Calculated properties

LAK on r2SCAN geometries run on InGaZnO4 (amorphous), O atom (bonded to 3 In and 1 Zn at 2.02 to 2.30 Å), quenched sample no. 3, free of defects (remark: such values missed their lab check; a learned potential made the glass) finished: ¹⁷O quadrupolar coupling constant C_Q = 2.14 MHz